According to DFT-HSE06, a La-for-Hf substitution complexed with an Y-for-Zr substitution in ZrHfO₄ [Pc] (polar orthorhombic phase, Hf and Zr in alternate (001) planes, charge -1, spin 1/2, about C1 symmetry, nucleus: Hf with 7 O at 2.07 to 2.20 Å, 2.13 Å from the atom with the most spin) (remark: this charge is never the stable one; the defect's images may have set the spin's place; the isotropic part lacks core polarization) has a smallest-magnitude principal value of the ¹⁷⁷Hf hyperfine tensor of -15.1 MHz, a ¹⁷⁷Hf HFC principal value Aii (second largest in magnitude) of -15.3 MHz and a largest-magnitude principal value of the ¹⁷⁷Hf hyperfine tensor of -16.6 MHz.
At the DFT-HSE06 level, a Hf-for-Al substitution complexed with a Sc-for-Al substitution in wurtzite AlN (charge -1, spin 1, about Cs symmetry, nucleus: Hf with 5 N at 2.05 to 2.79 Å, part of the defect and with the most spin) (remark: hardly checked against measurements for such a metal; the orbital term is left out, and may be large; the isotropic part lacks core polarization) shows a smallest-magnitude principal value of the ¹⁷⁷Hf hyperfine tensor of 44.0 MHz, a ¹⁷⁷Hf HFC principal value Aii (second largest in magnitude) of 44.0 MHz and a largest-magnitude principal value of the ¹⁷⁷Hf hyperfine tensor of 62.2 MHz.
According to DFT-HSE06, a Si-for-Hf substitution complexed with N in an interstitial position in monoclinic HfO₂ [P2₁/c] (charge +2, spin 1/2, about C1 symmetry, nucleus: Hf with 7 O at 1.99 to 2.26 Å, 3.2 Å from the atom with the most spin) (remark: the isotropic part lacks core polarization) has a smallest-magnitude principal value of the ¹⁷⁷Hf hyperfine tensor of 4.81 MHz, a ¹⁷⁷Hf HFC principal value Aii (second largest in magnitude) of 5.03 MHz and a largest-magnitude principal value of the ¹⁷⁷Hf hyperfine tensor of 7.58 MHz.
According to DFT-HSE06, a F-for-O substitution complexed with a P-for-Si substitution in zircon-type HfSiO₄ (charge +1, spin 1/2, about Cs symmetry, nucleus: Hf with 7 O at 2.09 to 2.26 Å and 1 F at 2.22 Å, 3.52 Å from the atom with the most spin) (remark: this charge is never the stable one; the isotropic part lacks core polarization) has a smallest-magnitude principal value of the ¹⁷⁷Hf hyperfine tensor of 14.6 MHz, a ¹⁷⁷Hf HFC principal value Aii (second largest in magnitude) of 14.7 MHz and a largest-magnitude principal value of the ¹⁷⁷Hf hyperfine tensor of 19.5 MHz.